{"compound": "cesium silver bromide CsAgBr2", "system": "(100)-oriented film, ca. 10 Å thick, outermost silver exchanged for gold", "method": "PBEsol+D3(BJ)", "EA [eV]": 3.1}
{"compound": "Sr2SbBr", "space_group": "I41/amd, #141", "system": "(101) surface, 5.8-Å-thick slab", "method": "LDA", "EA [eV]": 1.4}